low-density a-InGaZnO4 (ρ = 4.75 g/cm³), Ga atom (neighbours O at 1.82, 1.83 and 1.89 Å; H at 1.59 Å; nearest metal In at 3.19 Å; 1.59 Å from the defect) at an O vacancy holding one H (charge +1; as H on metal; the missing O was bonded to 2 In and 1 Ga; nearest metals Ga at 1.8 Å, In at 2.3 Å, In at 2.4 Å, Ga at 3.3 Å and Zn at 3.4 Å) by LAK ΔSCF on r2SCAN geometries (remark: not checked against measurements; a learned potential made the glass; without the cell's charged background, about 0.2 eV higher per unit of positive charge) → Ga 2p core-level shift (CLS) from the mean Ga binding energy in the pristine film 0.14 eV
a-In–Ga–Zn–O with cation ratio In:Ga:Zn = 1:3:6, Ga atom (with a share of the trapped electrons; neighbours O at 1.82, 1.85 and 2.00 Å; nearest metal Ga at 2.53 Å; 1.67 Å from the defect) at an O vacancy (charge 0; the missing O was bonded to 1 In, 2 Ga and 1 Zn; nearest metals Ga at 1.6 Å, Ga at 1.7 Å, Zn at 1.8 Å, In at 2.8 Å and Ga at 3.2 Å) by HSE06 ΔSCF on r2SCAN geometries (remark: not checked against measurements; a learned potential made the glass) → Ga 2p core-level shift (CLS) from the mean Ga binding energy in the pristine film -0.12 eV